Simulation summary

Q: What does r2SCAN give for Mg segregant at the Σ3 (111)[1-10] STGB in bcc Mo (Mo substitutional site, 2.9 Å off the boundary plane, 1 solute/0.69 nm²) (remark: this method missed its lab check)?
A: The segregation energy from a substitutional site in bulk Mo (negative if bound) is 0.16 eV.